Simulation summary

Ca2Co(CN)2 [Ibam] by DFT (r2SCAN) → avg. Bader vol. (Ca) 12.2 Å³, avg. Bader vol. (Co) 12.4 Å³, avg. Bader vol. (C) 9.9 Å³, avg. Bader vol. (N) 15.4 Å³
Co2NiGa3 [P-3m1] by DFT (r2SCAN) → avg. Bader vol. (Co) 12.0 Å³, avg. Bader vol. (Ni) 12.2 Å³, avg. Bader vol. (Ga) 11.7 Å³
1:2 ordered perovskite Ba$_3$CoTa$_2$O$_9$ by r2SCAN+U → avg. Bader vol. (Ba) 21.3 Å³, avg. Bader vol. (Co) 9.2 Å³, avg. Bader vol. (Ta) 9.0 Å³, avg. Bader vol. (O) 12.8 Å³
La$_2$Mg$_3$Co$_2$Al [Cm, no. 8] by DFT (r2SCAN) → avg. Bader vol. (La) 25.7 Å³, avg. Bader vol. (Mg) 10.8 Å³, avg. Bader vol. (Co) 32.0 Å³, avg. Bader vol. (Al) 22.0 Å³
KTlSrCl$_6$ [P$\bar{3}$1c, no. 163] by r2SCAN+rVV10 → avg. Bader vol. (K) 21.7 Å³, avg. Bader vol. (Tl) 17.6 Å³, avg. Bader vol. (Sr) 19.2 Å³, avg. Bader vol. (Cl) 36.0 Å³
Hg$_2$PaF$_6$ [P$\bar{3}$1m, no. 162] by DFT (r2SCAN) → avg. Bader vol. (Hg) 27.8 Å³, avg. Bader vol. (Pa) 15.5 Å³, avg. Bader vol. (F) 14.9 Å³
Li$_2$Pt(OH)$_6$ [P$\bar{3}$, no. 147] by r2SCAN+rVV10 → avg. Bader vol. (Li) 3.0 Å³, avg. Bader vol. (Pt) 12.5 Å³, avg. Bader vol. (O) 13.3 Å³, avg. Bader vol. (H) 1.8 Å³
Cd$_2$B$_2$O$_5$ [P$\bar{1}$, no. 2] by DFT (r2SCAN) → avg. Bader vol. (Cd) 14.7 Å³, avg. Bader vol. (B) 1.6 Å³, avg. Bader vol. (O) 14.6 Å³
RbMg$_2$Cl$_5$ [Cmcm, no. 63] by r2SCAN+rVV10 → avg. Bader vol. (Rb) 25.1 Å³, avg. Bader vol. (Mg) 5.7 Å³, avg. Bader vol. (Cl) 30.9 Å³
Mo$_3$Rh$_4$ [Immm, no. 71] by DFT (r2SCAN) → avg. Bader vol. (Mo) 13.3 Å³, avg. Bader vol. (Rh) 15.2 Å³
Ba$_5$Mg$_4$In [P4/mmm, no. 123] by DFT (r2SCAN) → avg. Bader vol. (Ba) 35.5 Å³, avg. Bader vol. (Mg) 46.6 Å³, avg. Bader vol. (In) 48.9 Å³
C$_6$H$_5$Ag$_2$BrO$_5$S [P2$_1$/c, no. 14] by r2SCAN+rVV10 → avg. Bader vol. (Ag) 20.5 Å³, avg. Bader vol. (H) 3.9 Å³, avg. Bader vol. (C) 9.2 Å³, avg. Bader vol. (O) 15.8 Å³, avg. Bader vol. (S) 5.2 Å³, avg. Bader vol. (Br) 29.1 Å³
CsNiScS3 [P21/m] by r2SCAN+rVV10 → avg. Bader vol. (Cs) 35.1 Å³, avg. Bader vol. (Ni) 11.8 Å³, avg. Bader vol. (Sc) 10.1 Å³, avg. Bader vol. (S) 29.0 Å³
Ba2CoWO6 [Fm-3m] by r2SCAN+U → avg. Bader vol. (Ba) 21.1 Å³, avg. Bader vol. (Co) 9.2 Å³, avg. Bader vol. (W) 8.4 Å³, avg. Bader vol. (O) 12.4 Å³
Sr$_3$CaBr$_8$ [R$\bar{3}$m, no. 166] by r2SCAN+rVV10 → avg. Bader vol. (Sr) 19.6 Å³, avg. Bader vol. (Ca) 14.1 Å³, avg. Bader vol. (Br) 42.4 Å³
MnPt$_8$Zn$_2$ [C2/m, no. 12] by DFT (r2SCAN) → avg. Bader vol. (Mn) 9.7 Å³, avg. Bader vol. (Pt) 16.7 Å³, avg. Bader vol. (Zn) 10.0 Å³
La$_2$Zn$_3$Ga$_5$ [Ibam, no. 72] by DFT (r2SCAN) → avg. Bader vol. (La) 23.0 Å³, avg. Bader vol. (Zn) 17.3 Å³, avg. Bader vol. (Ga) 19.7 Å³
Cl<sub>6</sub>K<sub>3</sub>Na<sub>2</sub>Rb [#12] by r2SCAN+rVV10 → avg. Bader vol. (Rb) 26.2 Å³, avg. Bader vol. (K) 21.1 Å³, avg. Bader vol. (Na) 10.1 Å³, avg. Bader vol. (Cl) 38.2 Å³
Pd$_8$Cu$_3$ [C2/m, no. 12] by DFT (r2SCAN) → avg. Bader vol. (Pd) 15.2 Å³, avg. Bader vol. (Cu) 11.2 Å³
ScCoRu [Imma, no. 74] by DFT (r2SCAN) → avg. Bader vol. (Sc) 10.7 Å³, avg. Bader vol. (Co) 14.6 Å³, avg. Bader vol. (Ru) 19.8 Å³
C3H8CuN2O4 [P21/c] by r2SCAN+rVV10 → avg. Bader vol. (N) 8.7 Å³, avg. Bader vol. (H) 5.5 Å³, avg. Bader vol. (Cu) 10.9 Å³, avg. Bader vol. (C) 7.6 Å³, avg. Bader vol. (O) 14.2 Å³
Ti$_3$Pd$_4$Sb$_4$ [Pm, no. 6] by DFT (r2SCAN) → avg. Bader vol. (Ti) 11.7 Å³, avg. Bader vol. (Pd) 19.5 Å³, avg. Bader vol. (Sb) 25.2 Å³
Tm$_6$CoBi$_2$ [P$\bar{6}$2m, no. 189] by r2SCAN+rVV10 → avg. Bader vol. (Tm) 20.3 Å³, avg. Bader vol. (Co) 31.1 Å³, avg. Bader vol. (Bi) 40.1 Å³
MgW$_4$O$_{12}$ [P1, no. 1] by r2SCAN+U → avg. Bader vol. (Mg) 4.9 Å³, avg. Bader vol. (W) 9.2 Å³, avg. Bader vol. (O) 13.7 Å³
Tl$_3$F$_4$ [R$\bar{3}$m, no. 166] by DFT (r2SCAN) → avg. Bader vol. (Tl) 31.0 Å³, avg. Bader vol. (F) 17.4 Å³
Ti$_3$VGa$_2$ [Cmmm, no. 65] by DFT (r2SCAN) → avg. Bader vol. (Ti) 12.2 Å³, avg. Bader vol. (V) 15.5 Å³, avg. Bader vol. (Ga) 20.8 Å³
C$_8$H$_7$N$_9$O$_8$ [P$\bar{1}$, no. 2] by r2SCAN+rVV10 → avg. Bader vol. (C) 8.3 Å³, avg. Bader vol. (H) 5.6 Å³, avg. Bader vol. (O) 16.1 Å³, avg. Bader vol. (N) 9.4 Å³
Ag$_{14}$InAl [Amm2, no. 38] by DFT (r2SCAN) → avg. Bader vol. (Ag) 17.7 Å³, avg. Bader vol. (In) 18.5 Å³, avg. Bader vol. (Al) 13.1 Å³
Ba$_2$Au$_3$Sb [Fmmm, no. 69] by DFT (r2SCAN) → avg. Bader vol. (Ba) 27.1 Å³, avg. Bader vol. (Au) 30.4 Å³, avg. Bader vol. (Sb) 34.6 Å³
Ca$_2$ZnSi$_2$ [C2/m, no. 12] by DFT (r2SCAN) → avg. Bader vol. (Ca) 14.7 Å³, avg. Bader vol. (Zn) 21.3 Å³, avg. Bader vol. (Si) 30.1 Å³
La$_2$YSbO$_7$ [Imma, no. 74] by DFT (r2SCAN) → avg. Bader vol. (La) 18.5 Å³, avg. Bader vol. (Y) 12.5 Å³, avg. Bader vol. (Sb) 9.2 Å³, avg. Bader vol. (O) 14.6 Å³
NaCuCrCl$_6$ [C2, no. 5] by r2SCAN+U → avg. Bader vol. (Na) 9.7 Å³, avg. Bader vol. (Cu) 10.5 Å³, avg. Bader vol. (Cr) 9.1 Å³, avg. Bader vol. (Cl) 28.9 Å³